At the r2SCAN level, Zr4IrRhCo2 [Amm2] shows an avg. distance from Rh to its 11 NNs of 2.897 angstrom.